Simulation summary

r2SCAN+rVV10 gives TlPtHfLi (No. 216) a volume per atom of 17.1 Å^3/atom. r2SCAN gives FeNiLiO4 (No. 74) a volume per atom of 9.4 Å^3/atom.